hybrid DFT (HSE06) gives freestanding 1T-HfS2 monolayer with one Co adatom (remark: the spin is unsure; a carrier spreads over the cell; such sites, shapes and spins missed their lab check) a net spin moment (charge 0) of 3 μB.
DFT-PBEsol predicts that the band of the O-H stretch of OH bonded to two Al (3 modes per cell) at the reacting site after the step O-H* + HfI4 → O-HfI3* + HI on hydroxylated α-Al2O3(0001) with a bridging OH density of 15.3 nm⁻² (1.4 nm² per periodic cell) (remark: not checked against measurements; the product may have lower forms; rough, from few k-points) has an infrared intensity (per cell, summed over both in-plane directions) of 170 km/mol.
ωB97X-D3(BJ) gives the reactant complex of the gas-phase oxygen transfer WCp2 + N2O → WOCp2 + N2 (triplet) an entropy at 298 K and 1 bar relative to the separated reactants of -114.9 J/(mol K), a total Hirshfeld charge on the first reactant's atoms of -0.01 e and a net spin population on the first reactant's atoms of 1.99.
HSE06 ΔSCF on r2SCAN geometries gives an O atom (neighbours Zn at 2.12 Å (which has 4 O), In at 2.12 Å (4 O), In at 2.14 Å (4 O), In at 2.18 Å (6 O); 1.92 Å from the defect) at an O vacancy holding one H (charge +1; as H on metal; the missing O was bonded to 3 In and 1 Zn; nearest metals In at 2.1 Å, In at 2.2 Å, Zn at 2.2 Å, In at 2.4 Å and Ga at 2.9 Å) in amorphous mixed oxide of indium, gallium and zinc in the atomic proportions 3:1:1 (remark: not checked against measurements; a learned potential made the glass; without the cell's charged background, about 0.2 eV higher per unit of positive charge) a core-level O 1s binding-energy shift (relative to its element's mean in the defect-free film) of -0.04 eV.
r2SCAN+rVV10 predicts that the reaction Si-O + NH3 → Si-NH2 + H-O of one molecule with one Si-O bond in borosilicate glass with an atomic ratio B:Si = 4:15 (modeled as Si30B8O72) (attack at the Si of one SiO4 unit, 1.61 Å bond taken as typical, leaving O shared by 2 Si with a bridging angle of 148°) (remark: not checked against measurements; the glass is a bond-switching model) has an energy of the molecule beside the bond before it reacts (relative to the free gas and the empty glass) of -0.44 eV.
LAK on r2SCAN geometries predicts that an In atom (bonded to 5 O; to 6 O without the defect; 3.95 Å from the defect) at interstitial H (charge +1; as a hydroxyl; nearest metals Ga at 2.2 Å, Ga at 2.4 Å, Ga at 2.7 Å, Ga at 2.7 Å and Ga at 2.8 Å) in amorphous InGaO_x (In/Ga = 1/2) (remark: such values missed their lab check, which had only other elements; a learned potential made the glass; includes a lasting rearrangement of the glass) has a quadrupole coupling C_Q of ¹¹⁵In of 279 MHz.
r2SCAN+rVV10 predicts that the band of the antisymmetric C-H stretch of CH3 bonded to Si (2 modes per cell) at the reacting site after the step SiH3CH3(g) → SiH3* + CH3* (at the two atoms of one dimer (bare Si and bare Ge)) on otherwise hydrogen-saturated 2×1 silicon (001) surface (2.4 nm² per periodic cell) (remark: the product may have lower forms) has a mean length of the stretching bonds of 1.093 Å and a Cartesian force constant between the bond's two atoms (along the bond) of 30.3 eV/Å².
DFT (r2SCAN) predicts that interstitial Ta next to a vacancy of Co in CoSi2 [Fm-3m] (in a hole beside the vacant site) (remark: probably only metastable against splitting into two defects) has a relaxation volume (192-site supercell) of 15.3 Å³, a distance from the defect atom to the nearest Si atom of 2.49 Å, a distance from the Ta defect atom to the center of the vacant site of 2.65 Å and a Bader charge of the Ta defect atom of 0.97 e.
r2SCAN on HSE06 geometries gives the Cd_In defect in cubic In2O3 (charge 0, spin 1/2, on the In site with 6 O at a mean 2.19 Å, about C2 symmetry, nucleus: In with 6 O at 2.17 to 2.19 Å, 2.19 Å from the atom with the most spin, mean of 2 alike) a quadrupole coupling eQVzz/h of ¹¹⁵In of 148 MHz and a net spin on the atom (in its Voronoi cell) of -0.001 electrons.
HISS predicts that Mg_Si-P_Si in quartz (SiO2) [P3221, no. 154] (N↑ − N↓ equivalent to 1 μB at q = 0 and 0 μB at q = -1) (remark: such values missed their lab check) has an emission width at 0 K (electron capture at charge 0) of 0.72 eV.
DFT (r2SCAN) predicts that an O atom (bonded to 3 In and 1 Zn; 2.55 Å from the defect) at an O vacancy (charge 0; the missing O was bonded to 1 In and 2 Zn; nearest metals Zn at 1.7 Å, In at 1.8 Å, Zn at 2.3 Å, Zn at 3.4 Å and Zn at 3.5 Å) in amorphous InZnO_x (In/Zn = 1/1) (remark: not checked against measurements; a learned potential made the glass; the structure isn't a minimum in HSE06; with the core hole its sign may differ) has an initial-state O 1s binding-energy shift (relative to its element's mean in the defect-free film) of 0.02 eV and an initial-state O 1s binding-energy shift (relative to the same atom without the defect) of 0.38 eV.
ωB97M-V/SMD//B3LYP-D4 predicts that the aqueous cleavage of the Si-O bond of Si(OSiH3)F2-OSiH3 (a cluster model of SiO2) by water (no further explicit waters, etchant at 1 mol/L, an alternative to the lowest path found, associative path) (remark: this method missed its lab check) has a Gibbs energy barrier at 25 °C (largest rise from the reactants or any minimum reached first) of 126.7 kJ/mol.